Simulation summary

crystal  symmetry  case  functional  remark  work function [eV]
SbAs3P3I3  -  isolated sheet  GGA-PBE  doubtful  4.99
Ir-Ni compound IrNi3  R-3m, #166  (11-20) surface plane, 7.8-Å-thick slab  GGA-PBE  -  4.59